wurtzite AlN (#186), B–vacancy defect pair (B(Al)–Vac(Al)), charge -3, C1 symmetry by r2SCAN (remark: the structure may be metastable in r2SCAN) → minimum B-N bond distance at the defect site 1.503 Å, net μ_spin 0 μ_B